Simulation summary

With r²SCAN+rVV10, we obtain for Mg₂(SO₄)S (P2₁2₁2₁) a magnetization M of 0.00 μ_B/atom. With r2SCAN, we obtain for SrV₂O₄Se₂ (P4mm) a magnetization M of 0.00 μ_B/atom. Calculations on Sc₂NbO₅ (C2/m) with r2SCAN yield a magnetization M of 0.00 μ_B/atom. With r²SCAN+rVV10, we obtain for CrHfO5 (C2) a magnetization M of 0.00 μ_B/atom. Calculations on Ti4Fe3Rh4Sn4 (P-43m) with r2SCAN yield a magnetization M of 0.11 μ_B/atom. With r²SCAN+rVV10, we obtain for SbICl2 (P-1) a magnetization M of 0.00 μ_B/atom. Calculations on Ca₂MnAlSi₂ (P3̄m1) with r2SCAN yield a magnetization M of 0.00 μ_B/atom. With r²SCAN+rVV10, we obtain for Mn₂Rh₂S₅ (Cmcm) a magnetization M of 0.00 μ_B/atom.